DFT results

| crystal | space group | system | theory | remark | result |
|---|---|---|---|---|---|
| (101)-oriented Sc2RuZn2 surface | No. 139 | d_slab = 12.6 Å | SG4 | - | vacuum work function 3.0 eV |
| V5Si | Cmmm | (100) surface, 6.1 Å film | r²SCAN | - | vacuum work function 4.9 eV |
| D019 WIr3 | - | - | optB88-vdW | - | E_f -0.4 eV per atom |
| Y8C2BiSb3 | No. 38 | - | r²SCAN+SOC | doubtful: it includes the strain energy of another functional's geometry | E_f -1.0 eV per atom |
| Co5Ni | P-62m | - | LDA | - | calculated band gap 0.0 eV |
| Ga3Al2Sb5 | C2 | (100) surface, 19.4 Å film | HISS | - | ionization energy 5.4 eV |
| (001)-oriented wolframite-type GaTaO4 surface | - | d_slab = 5.0 Å | SCAN+rVV10 | doubtful: it includes the strain energy of another functional's geometry | specific surface energy 1.6 J/m² |
| (010)-oriented GaAlAsSb surface | No. 8 | d_slab = 8.0 Å | PBEsol | - | vacuum work function 4.6 eV |
| Sr2ZnNBi | No. 11 | - | r²SCAN | - | calculated band gap 0.5 eV |
| SnGe3Se3Te | Pm | - | r²SCAN+rVV10 | - | a-axis length 4.726 angstrom; b-axis length 3.949 angstrom; unit cell dimension c 11.12 angstrom; lattice angle β of the conventional cell 90.54 ° |
| (10-10)-oriented Zr6Al2P surface | No. 189 | d_slab = 19.5 Å | LDA | - | density of states N(E) averaged over approximately EF ± 0.2 eV 0.993 states/eV per atom |
| C3N | Cmmm | neutral C-on-N antisite, 32-atom cell, C-rich | HSE06+D3(BJ) | doubtful: it includes the strain energy of another functional's geometry | formation energy 3.9 eV |